DFT-r2SCAN predicts that CsGaCr$_2$O$_8$ (C2/m) has an E$_{hull}$ of 0.0 meV/atom, a cohesive energy of 4.75 eV/atom and a theoretical density of 3.63 g cm⁻³.